Compound, Symmetry, Method, Remark, Elastic Debye temperature θ_D [K]
Mo4Si3Ge, #12, PBEsol, doubtful: it relaxed to a cell whose proportions differ from the given one's by over 8%, 447.1
Sr3P2, #12, PET-OMat-S (machine-learned potential), -, 238.2
ZrNbSi2, P21/m, PBEsol, -, 531.2
Ni5PdB6, #8, PBEsol, -, 517.3